{"compound": "tetragonal SnGa₂MgAs₄", "space_group": "I4̄2m", "system": "Sb_Sn defect", "method": "hybrid DFT (HSE06)", "(+/0) charge transition level above the VBM [eV]": 1.17, "(+/0) charge transition level below the CBM [eV]": 0.00}
{"compound": "hexagonal La2O3", "space_group": "P-3m1", "system": "Hf on La's site next to Si on La's site", "method": "PBE0", "remark": "the host may rearrange around Hf_La–Si_La(0); Hf_La–Si_La(-2) has rearranged away from the named sites; the host may rearrange around Hf_La–Si_La(-2)", "(0/2-) charge transition level above the VBM [eV]": 5.25}
{"compound": "rutile GeO2", "space_group": "P42/mnm", "system": "vacancy of O next to a vacancy of O", "method": "hybrid DFT (HSE06)", "(2+/+) charge transition level above the VBM [eV]": 2.96, "(2+/+) charge transition level below the CBM [eV]": 0.78, "(+/0) charge transition level above the VBM [eV]": 3.03, "(+/0) charge transition level below the CBM [eV]": 0.71}
{"compound": "monoclinic CdMg₂Se₃", "space_group": "Cc", "system": "Seᵢ defect", "method": "hybrid DFT (HSE06)", "remark": "further charges may be stable", "(2+/0) charge transition level above the VBM [eV]": 0.67, "(2+/0) charge transition level below the CBM [eV]": 2.22}